According to HSE06 ΔSCF on r²SCAN geometries, the nearest metal to an H on metal at interstitial H (charge -1) in InGaZnO₄ in the amorphous state (remark: not checked against measurements; a learned potential made the glass; some sites aren't minima in HSE06; some sites include a lasting rearrangement of the glass; most sites probably have a lower form) has a 1σ of the Ga 2p CLS (N = 17 sites with Ga as that atom) of 0.26 eV.